{"formula": "HfTa2Sn3", "sg": "C2/m, no. 12", "xc": "r²SCAN", "theoretical density [g cm⁻³]": 11.80, "formation energy ΔEcp relative to the most competing phases [meV/atom]": -14, "total DOS at the Fermi energy [per eV per atom]": 0.22}
{"formula": "grattarolaite (Fe3O3(PO4))", "sg": "R3m", "xc": "r2SCAN+U", "theoretical density [g cm⁻³]": 4.03, "formation energy ΔEcp relative to the most competing phases [meV/atom]": 6, "measured": "density 4.06 g/cm³ (single crystal, 298 K, X-ray diffraction)"}
{"formula": "PdCrSe3", "sg": "P21/c, no. 14", "xc": "r2SCAN+rVV10", "mean atomic volume [Å³/atom]": 19.2}
{"formula": "Cu2SeO6", "sg": "P-1, no. 2", "xc": "r2SCAN+rVV10", "remark": "the magnetic order is undecided", "maximum on-site magnetic moment [μB]": 0.65, "spontaneous magnetization [T]": 0.00, "energy by which FM order is favored over the best competing order [meV per magnetic atom]": -17}
{"formula": "AgNiPd3Se4", "sg": "P21, no. 4", "case": "double counting: fixed, bands: pbesol, kelvin: 600", "xc": "PBEsol+DMFT at 600 K with a fixed double counting, paramagnetic", "DMFT gap in the paramagnetic phase [eV]": 0.0, "effective mass enhancement from dynamical mean-field theory": 1.27, "DMFT Sommerfeld coefficient per mole of formula units [mJ/(mol K²)]": 16.0, "DMFT long-time local moment along one axis in the paramagnetic state, maximum over sites [μB]": 0.20, "maximum DMFT instantaneous local moment √⟨m_z²⟩ [μB]": 1.03}
{"formula": "Mn3BSb", "sg": "Pm-3m", "xc": "r²SCAN", "incompressibility [GPa]": 105}
{"formula": "In2Sn2S5", "sg": "P-3m1, no. 164", "xc": "r2SCAN+rVV10", "net spin moment [μB per atom]": 0.00}
{"formula": "MgZn7Co16S32 (111) surface", "sg": "P-43m, no. 215", "case": "nonmagnetic calculation", "xc": "r²SCAN", "remark": "may be polar", "surface formation energy [J m-2]": 1.20}
{"formula": "CuCr4VS8", "sg": "F-43m, no. 216", "case": "transition: Curie", "xc": "r2SCAN fit to orders, Monte Carlo", "Curie point from a fit to magnetic orderings [K]": 261}
{"formula": "NiAs-type manganous oxide", "sg": "P63/mmc, no. 194", "xc": "HSE", "calculated band gap [eV]": 3.13, "measured": "MnO (Fm-3m): band gap 3.7 eV"}
{"formula": "Be(NO3)F", "sg": "I212121, no. 24", "xc": "r2SCAN+rVV10", "formation energy per atom [eV per atom]": -1.50}
{"formula": "Sr3Ti2ReO9", "sg": "P-3m1", "xc": "r2SCAN+U", "magnetisation μ₀M with spins free to rotate [T]": 0.00, "resultant moment per magnetic site with spin orientations relaxed [μB]": 0.00}